Ce2HS2F (P-6m2, no. 187) by r2SCAN → electron effective mass for density of states calculations 1.4 m0, conduction band effective density of states Nc at 300 K 4e+19 cm⁻³, energy separation to the next conduction band of the same spin 0.09 eV, energy separation to the opposite-spin conduction band minimum 0.21 eV, hole eff. mass 26 m0, density of states effective mass of holes 15 m0
K2UTiSe4 (P2/m) by r2SCAN+rVV10 → electron effective mass for density of states calculations 1.5 m0, conduction band effective density of states Nc at 300 K 4.6e+19 cm⁻³, energy separation to the next conduction band of the same spin 0.21 eV, energy separation to the opposite-spin conduction band minimum 0.48 eV, hole eff. mass 1.4 m0, density of states effective mass of holes 3.4 m0
CuRhS2 (R-3m, no. 166) by r2SCAN → electron effective mass for density of states calculations 1.2 m0, conduction band effective density of states Nc at 300 K 3.4e+19 cm⁻³, energy separation to the next conduction band 1.78 eV, hole eff. mass 1.1 m0, density of states effective mass of holes 5.4 m0, valence band effective density of states Nv at 300 K 3.1e+20 cm⁻³
Ag4Br3Cl (Pmmn, no. 59) by r2SCAN+rVV10 → electron effective mass for density of states calculations 0.26 m0, conduction band effective density of states Nc at 300 K 3.2e+18 cm⁻³, energy separation to the next conduction band 1.29 eV, hole eff. mass 1.0 m0, density of states effective mass of holes 3.0 m0, valence band effective density of states Nv at 300 K 1.3e+20 cm⁻³
Sc2Cr2O7 (C2/m, no. 12) by r2SCAN+U → electron effective mass for density of states calculations 8.2 m0, conduction band effective density of states Nc at 300 K 5.9e+20 cm⁻³, energy separation to the next conduction band of the same spin 0.02 eV, hole eff. mass 10 m0, density of states effective mass of holes 14 m0, valence band effective density of states Nv at 300 K 1.3e+21 cm⁻³
C13H9Cl2N5O2S (P-1, no. 2) by r2SCAN+rVV10 → electron effective mass for density of states calculations 6.5 m0, conduction band effective density of states Nc at 300 K 4.2e+20 cm⁻³, energy separation to the next conduction band 0.01 eV, hole eff. mass 3.3 m0, density of states effective mass of holes 3.6 m0, valence band effective density of states Nv at 300 K 1.7e+20 cm⁻³
CsRb2HgF6 (P2_1/c, no. 14) by r2SCAN → electron effective mass for density of states calculations 24 m0, conduction band effective density of states Nc at 300 K 2.9e+21 cm⁻³, energy separation to the next conduction band of the same spin 0.00 eV, hole eff. mass 31 m0, density of states effective mass of holes 12 m0, valence band effective density of states Nv at 300 K 1.1e+21 cm⁻³
CsH4F5 (I4_1/a, no. 88) by r2SCAN → electron effective mass for density of states calculations 0.60 m0, conduction band effective density of states Nc at 300 K 1.2e+19 cm⁻³, energy separation to the next conduction band 1.77 eV, hole eff. mass 37 m0, density of states effective mass of holes 37 m0, valence band effective density of states Nv at 300 K 5.7e+21 cm⁻³
Au2CdAt4 (I-42m, no. 121) by r2SCAN+rVV10 → electron effective mass for density of states calculations 0.064 m0, conduction band effective density of states Nc at 300 K 4e+17 cm⁻³, energy separation to the next conduction band 1.91 eV, hole eff. mass 0.67 m0, density of states effective mass of holes 1.2 m0, valence band effective density of states Nv at 300 K 3.1e+19 cm⁻³
D-type Tm2S3 by r2SCAN → electron effective mass for density of states calculations 0.69 m0, conduction band effective density of states Nc at 300 K 1.4e+19 cm⁻³, energy separation to the next conduction band 0.11 eV, hole eff. mass 1.1 m0, density of states effective mass of holes 1.1 m0, valence band effective density of states Nv at 300 K 2.8e+19 cm⁻³
CaYCuS3 (P2_1/m, no. 11) by r2SCAN → electron effective mass for density of states calculations 1.4 m0, conduction band effective density of states Nc at 300 K 4e+19 cm⁻³, energy separation to the next conduction band 0.58 eV, hole eff. mass 1.3 m0, density of states effective mass of holes 4.8 m0, valence band effective density of states Nv at 300 K 2.7e+20 cm⁻³
C4H3BrN2 (P2_1/c, no. 14) by r2SCAN+rVV10 → electron effective mass for density of states calculations 6.1 m0, conduction band effective density of states Nc at 300 K 3.8e+20 cm⁻³, energy separation to the next conduction band 0.00 eV, hole eff. mass 2.0 m0, density of states effective mass of holes 3.7 m0, valence band effective density of states Nv at 300 K 1.8e+20 cm⁻³
C8H8Cl2CoN4 (I4_122, no. 98) by r2SCAN+rVV10 → electron effective mass for density of states calculations 18 m0, conduction band effective density of states Nc at 300 K 2e+21 cm⁻³, energy separation to the next conduction band of the same spin 0.37 eV, density of states effective mass of holes 23 m0, valence band effective density of states Nv at 300 K 2.8e+21 cm⁻³, separation of the two highest valence bands in the VBM spin channel 0.17 eV
Sr2MnMoO6 (P21/c) by r2SCAN+U → electron effective mass for density of states calculations 4.9 m0, conduction band effective density of states Nc at 300 K 2.7e+20 cm⁻³, energy separation to the next conduction band of the same spin 0.00 eV, hole eff. mass 3.7 m0, density of states effective mass of holes 4.8 m0, valence band effective density of states Nv at 300 K 2.7e+20 cm⁻³
RbLiSO4 (P2_1/c, no. 14) by r2SCAN → electron effective mass for density of states calculations 0.58 m0, conduction band effective density of states Nc at 300 K 1.1e+19 cm⁻³, energy separation to the next conduction band 1.30 eV, hole eff. mass 15 m0, density of states effective mass of holes 12 m0, valence band effective density of states Nv at 300 K 1.1e+21 cm⁻³
RbTlS3 (P2_1, no. 4) by r2SCAN+rVV10 → electron effective mass for density of states calculations 1.7 m0, conduction band effective density of states Nc at 300 K 5.5e+19 cm⁻³, energy separation to the next conduction band 0.71 eV, hole eff. mass 1.4 m0, density of states effective mass of holes 3.5 m0, valence band effective density of states Nv at 300 K 1.7e+20 cm⁻³
TlY2F7 (Cmmm, no. 65) by r2SCAN → electron effective mass for density of states calculations 1.8 m0, conduction band effective density of states Nc at 300 K 6e+19 cm⁻³, energy separation to the next conduction band 0.70 eV, hole eff. mass 6.7 m0, density of states effective mass of holes 6.4 m0, valence band effective density of states Nv at 300 K 4.1e+20 cm⁻³
Co5MnSe8 (F-43m, no. 216) by r2SCAN → electron effective mass for density of states calculations 1.7 m0, conduction band effective density of states Nc at 300 K 5.5e+19 cm⁻³, energy separation to the next conduction band of the same spin 0.04 eV, energy separation to the opposite-spin conduction band minimum 0.30 eV, hole eff. mass 0.98 m0, density of states effective mass of holes 5.4 m0
C11H15Cl2NO2 (P2_1, no. 4) by r2SCAN+rVV10 → electron effective mass for density of states calculations 6.5 m0, conduction band effective density of states Nc at 300 K 4.2e+20 cm⁻³, energy separation to the next conduction band 0.13 eV, hole eff. mass 14 m0, density of states effective mass of holes 8.5 m0, valence band effective density of states Nv at 300 K 6.3e+20 cm⁻³
CaAsP (Cc, no. 9) by r2SCAN → electron effective mass for density of states calculations 1.8 m0, conduction band effective density of states Nc at 300 K 5.8e+19 cm⁻³, energy separation to the next conduction band 0.28 eV, hole eff. mass 0.50 m0, density of states effective mass of holes 1.3 m0, valence band effective density of states Nv at 300 K 3.6e+19 cm⁻³
Pb4GdSb3O13 (R3m, no. 160) by r2SCAN → electron effective mass for density of states calculations 0.36 m0, conduction band effective density of states Nc at 300 K 5.3e+18 cm⁻³, energy separation to the next conduction band of the same spin 1.27 eV, energy separation to the opposite-spin conduction band minimum 0.00 eV, hole eff. mass 3.4 m0, density of states effective mass of holes 6.4 m0
Cu10Co4MnSn5S20 (I-4, no. 82) by r2SCAN → electron effective mass for density of states calculations 1.1 m0, conduction band effective density of states Nc at 300 K 2.8e+19 cm⁻³, energy separation to the next conduction band of the same spin 0.01 eV, hole eff. mass 2.2 m0, density of states effective mass of holes 3.1 m0, valence band effective density of states Nv at 300 K 1.4e+20 cm⁻³
C36H26S4 (P-1, no. 2) by r2SCAN+rVV10 → electron effective mass for density of states calculations 3.0 m0, conduction band effective density of states Nc at 300 K 1.3e+20 cm⁻³, energy separation to the next conduction band 0.60 eV, hole eff. mass 4.0 m0, density of states effective mass of holes 4.4 m0, valence band effective density of states Nv at 300 K 2.3e+20 cm⁻³
YCoF5 (C2/c, no. 15) by r2SCAN+U → electron effective mass for density of states calculations 25 m0, conduction band effective density of states Nc at 300 K 3.1e+21 cm⁻³, energy separation to the next conduction band of the same spin 0.99 eV, hole eff. mass 42 m0, density of states effective mass of holes 21 m0, valence band effective density of states Nv at 300 K 2.4e+21 cm⁻³